Computed values

BEEF-vdW on rescaled rev-vdW-DF2 geometries predicts that As in place of one Ta atom 0.9 Å below the N-terminated ε-TaN(10-11) surface (As relaxes off the site) (remark: the same calculation in rev-vdW-DF2 missed its lab check on pure metals; metastable, as a structure with a displaced host atom lies lower) has a ΔE_sub (As from AsH3(g) − 3/2 H2(g), Ta to Ta(s)) of 1.41 eV and an energy of the impurity at this site relative to the same kind of site 3.3 Å deep (negative means more stable here) of -2.21 eV.
RPBE on rescaled rev-vdW-DF2 geometries gives one Ti_N substitutional defect at 4.3 Å depth under the TiN(100) surface (structural relaxation displaces titanium from the site) (remark: the same calculation in rev-vdW-DF2 missed its lab check on pure metals; run without spin, though it may be magnetic) a defect formation energy of substitutional Ti at N site, referenced to elemental solid Ti and gaseous NH3 minus 3/2 H2 of 8.02 eV.
rev-vdW-DF2 gives Si-terminated NbSi2(10-12) with one Nb atom 1.2 Å below the surface replaced by Pd (remark: this method missed its lab check on pure metals) a reaction energy ΔE for host + Pd(s) → Pd-substituted host + Nb(s) of 0.46 eV and an energy of the impurity at this site relative to the same kind of site 4.1 Å deep (negative means more stable here) of -1.27 eV.
BEEF-vdW on rescaled rev-vdW-DF2 geometries predicts that Mg substituting for one Co atom in the top layer of Co/Si-terminated CoSi2(110) (structural relaxation displaces magnesium from the site) (remark: the same calculation in rev-vdW-DF2 missed its lab check on pure metals) has a substitution energy of Mg for Co relative to solid Mg and ferromagnetic bulk Co of 0.64 eV and an energy of the impurity at this site relative to the same kind of site 3.8 Å deep (negative means more stable here) of -2.48 eV.